Computed values

CdZn3Sn2O8 (R-3m, No. 166) by r2SCAN (remark: without LO-TO splitting) => ω_max(Γ) 690 1/cm
CdNiC2O6 (R-3, No. 148) by SevenNet-0 (machine-learned potential) => bulk modulus B0 100 GPa